Calculated properties

Y₆SbAs₃P₂ (C2/m) by HSE06 -> theoretical band gap including spin-orbit coupling 0.00 eV
Mn₅SnO₁₂ (manganese tin oxide) (C2/m) by HSE06 -> theoretical band gap including spin-orbit coupling 3.02 eV
HfAsS (Immm) by HSE06 -> theoretical band gap including spin-orbit coupling 0.00 eV
intermetallic Sr₅Zn₂Bi₅ (C2/m) by r2SCAN+rVV10 -> theoretical band gap including spin-orbit coupling 0.00 eV